According to r²SCAN, DyZnPO [R-3m] has an effective mass of holes in the a–b plane of 0.33 m₀ and a hole effective mass along the c axis of 4.2 m₀.

According to r²SCAN, LiAcNH [P4/nmm, No. 129] has an effective mass of holes in the a–b plane of 0.43 m₀ and a hole effective mass along the c axis of 19 m₀.

At the r2SCAN+rVV10 level, Sb₃AsTe₆ [P2₁/m, No. 11] shows a b-axis hole effective mass of 0.65 m₀, an effective mass of holes at an angle of 5° to [101] of 0.75 m₀ and an effective mass of holes at an angle of 5° to [10−1] of 1.4 m₀.

At the r2SCAN+U level, iron(IV) fluoride (FeF₄) [P2₁2₁2₁, No. 19] shows a hole effective mass along the c axis of 1.0 m₀, a b-axis hole effective mass of 2.1 m₀ and a hole effective mass along the a axis of 2.6 m₀.

According to r2SCAN+rVV10, PtAl₂Br₄Cl₄ [C2/m, No. 12] has a hole effective mass along the a axis of 2.8 m₀ and a b-axis hole effective mass of 8.9 m₀.

According to r²SCAN, K₂MoAs₂O₉ [P2₁/c, No. 14] has an effective mass of holes at 14° to the bc-plane normal of 4.0 m₀.

According to r2SCAN+U, α-chromic oxide has an effective mass of holes in the a–b plane of 5.4 m₀ and a hole effective mass along the c axis of 5.2 m₀.

At the r²SCAN level, AcSnF₇ [P2₁, No. 4] shows a b-axis hole effective mass of 5.2 m₀.